Simulation summary

r²SCAN+rVV10 predicts that Rh2Pt7 (space group C2/m, #12) has an energy of formation of -0.02 eV per atom. DFT (r2SCAN) predicts that TiVGeC (space group P-3m1) has an energy of formation of -0.71 eV per atom.